According to DFT (r2SCAN), MoRuSi (Pnma) has an rms electron velocity at the Fermi level of 2.36 10⁵ m/s.

According to DFT (r2SCAN), CoYB2 (Pnma) has an rms electron velocity at the Fermi level of 1.90 10⁵ m/s.

According to DFT (r2SCAN), Al5IrSc (P4/mmm) has an rms electron velocity at the Fermi level of 7.32 10⁵ m/s.

At the DFT (r2SCAN) level, AlGaCu4Mn2 (R-3m) shows an rms electron velocity at the Fermi level of 8.74 10⁵ m/s and an ωp↑² − ωp↓² (↑ majority spin, ↓ minority spin) of 25.3 eV².

According to DFT (r2SCAN), AlBa4Si3 (C2/m) has an rms electron velocity at the Fermi level of 2.53 10⁵ m/s.

At the DFT (r2SCAN) level, CoThSi2 (Cmcm) shows an rms electron velocity at the Fermi level of 4.84 10⁵ m/s and a middle plasma frequency divided by the lowest of 1.8.